Computed values

With PBE, we obtain for cubic LaB₆ in #221 an electronic DOS in a window of about ±0.2 eV centered on the Fermi energy of 0.133 states/eV per atom.

Calculations on an ilmenite-type ZnTiO₃(0001) slab (13.8 Å thick film) with PBEsol yield an average nearest-neighbor distance of 1.895 Å, a film thickness measured between the outermost atomic centers of 11.84 Å and a separation of the closest pair of atoms of 1.857 Å.

Calculations on a neutral O vacancy (next to 1 Au, 1 Cr and 1 V) in AuCrV2O7 in C2 (33-atom cell) with PBEsol yield a mean radial displacement of the defect's first coordination shell (positive outward) of -0.360 Å and a maximum host-atom displacement of 1.421 Å.

Calculations on tetragonal AlBP₂ in #115 with r2SCAN+D3(BJ) yield a volume of 16 Å³/atom.

With PBEsol, we obtain for Cd_Al (next to 1 Al and 3 S) in a sheet of ordered AlSe₀.₅S₀.₅ (4.17% Cd doping) a total magnetic moment per cell of 1 Bohr magnetons and a highest spin moment of any atom of 0.083 Bohr magnetons.

Calculations on Vac_Ta× (site 2 of 2) in monoclinic ordered Ta₀.₇₅Nb₀.₂₅S₂ in #12 (24-atom supercell, referenced to the pure elements) with optB88-vdW (remark: doubtful: it includes the strain energy of another functional's geometry) yield a defect formation enthalpy ΔHf of 4.6 eV.

Calculations on a hexagonal Ni₃CuSn₂(11-20) slab in #187 (6.5 Å thick film) with PBE yield an average nearest-neighbor distance of 2.563 Å, a film thickness measured between the outermost atomic centers of 5.398 Å and a separation of the closest pair of atoms of 2.499 Å.

Calculations on a (110) film of EuO (about 9 Å thick) with HSE06 yield a theoretical band gap Eg of 0.0 eV.

Calculations on the (11-20) surface of CdZnTe2 in R3m (8.8 Å film) with PBE0@PBE yield an electron affinity (EA) of 3.0 eV.

With LDA, we obtain for Pt2Si3 in P63/mmc an electronic DOS in a window of about ±0.4 eV centered on the Fermi energy of 0.298 states/eV per atom.

Calculations on N_O (site 6 of 6) in orthorhombic MgSnGeO₅ in #38 (substituted fraction x = 1/30) with PBEsol yield a total magnetic moment per cell of 1 Bohr magnetons and a highest spin moment of any atom of 0.786 Bohr magnetons.

With PBEsol, we obtain for B2 CoFe in #221 (remark: doubtful) an electronic DOS in a window of about ±0.4 eV centered on the Fermi energy of 0.792 states/eV per atom and a degree of spin polarisation around EF of -61.45 %.

With rev-vdW-DF2, we obtain for a 2D slab of monoclinic ordered Hf₀.₈Zr₀.₂Se₂ in #12 (2-layer stack) an electron affinity (EA) of 5.3 eV.

With r2SCAN, we obtain for a hcp Cu(0001) slab (10.3 Å thick film) a surface energy per unit area of 1.6 J/m2. In experiments on Cu (Fm-3m), the mean surface energy is 1.72 J/m² (polycrystal).

With PET-MAD-S 1.6+D3(BJ) (machine-learned potential), we obtain for tetragonal ordered In₀.₅Al₀.₅Sb in #115 an elastic constant C44 of 29.98 GPa, a Poisson's ratio (Voigt–Reuss–Hill average) of 0.298, a longitudinal sound velocity vl (polycrystalline) of 3.918 km/s, a transverse elastic wave velocity in the polycrystal of 2.101 km/s and an elastic-constant Debye temperature TD of 220.9 K.

With PBE, we obtain for Vac_Rh× (site 3 of 3) in orthorhombic RhCuAl₂ in #25 (24-atom supercell, referenced to the pure elements) (remark: doubtful: it includes the strain energy of another functional's geometry) a defect formation enthalpy ΔHf of 1.6 eV.

Calculations on cubic ordered Hf₀.₅Zr₀.₅W₂ in #216 with optB88-vdW yield an electronic DOS in a window of about ±0.4 eV centered on the Fermi energy of 0.497 states/eV per atom.

Calculations on monoclinic ordered Cd₀.₅Zn₀.₅Se₀.₅Te₀.₅ in #8 (at a (11-20) biaxial strain of +2.25%, indices referred to the ordered structure's axes) with PBE0@PBE yield a theoretical largest Eg near the Fermi energy of 1.809 eV and a theoretical HOMO-LUMO gap of 1.809 eV.

Calculations on a 2D slab of monoclinic TiSn₃S₇Se in #8 (1-layer-thick film) with HSE06 yield a theoretical band gap Eg of 1.3 eV.

With PBEsol, we obtain for monoclinic ScNbGa₂Sb₂ in #6 a volume of 19 Å³/atom.

With HSE06@PBE, we obtain for LiBeP in P4/nmm a theoretical band gap Eg of 1.9 eV.

With r2SCAN+rVV10, we obtain for a 2D slab of monoclinic BiSbSeTe₂ in #11 (1-layer-thick film) (remark: doubtful: it includes the strain energy of another functional's geometry) a formation energy per atom of -0.2 eV atom⁻¹.

With HSE06, we obtain for an InSb-I(110) slab (7.0 Å thick film) an electron affinity (EA) of 4.2 eV. In the lab, it shows an electron affinity of 4.59 eV (single crystal, (110) face, photoelectric threshold minus gap).

With LDA, we obtain for a trigonal MgBeO₂(11-20) slab in #156 (10.5 Å thick film) (remark: doubtful: it includes the strain energy of another functional's geometry) a surface energy per unit area of 1.1 J/m2.

With PBEsol, we obtain for Cu_Co in PtCoO₂ delafossite (25% Cu doping) an a of 2.824 Å, a lattice parameter c of 17.84 Å, an average bond length at the dopant site (6 nearest neighbors) of 1.970 Å and an atomic volume change ΔΩ/Ω0 of 1.852 %.

With PBEsol, we obtain for Bi substituting for Ta in TaNbC2 in P-6m2 (1 in 8) an electronic DOS in a window of about ±0.4 eV centered on the Fermi energy of 0.326 states/eV per atom.

Calculations on a monoclinic In₂AlP₂As(010) slab in #8 (4.1 Å thick film) with r2SCAN yield an average nearest-neighbor distance of 2.387 Å, a film thickness measured between the outermost atomic centers of 2.726 Å and a separation of the closest pair of atoms of 2.287 Å.

With LDA, we obtain for Vac_S× (next to 2 Cd and 2 Zn) in orthorhombic ordered Cd₀.₅Zn₀.₅S₀.₇₅Se₀.₂₅ in #25 (32-atom supercell, referenced to the pure elements) a defect formation enthalpy ΔHf of 3.2 eV.

With HSE06@PBE, we obtain for triclinic Zn₆Ga₂AlBN₈ in #1 a theoretical band gap Eg of 2.0 eV.

With LDA, we obtain for a wurtzite CdSe(10-10) slab in #186 (3.7 Å thick film) a surface energy per unit area of 0.4 J/m2.

Calculations on rhombohedral In₄NPAs₂ in #160 with PBEsol yield a volume of 24 Å³/atom.

With MEAM (force field), we obtain for tetragonal Co₃Pd₂ in #139 (remark: without LO-TO splitting) a top zone-centre optical mode of 316 1/cm.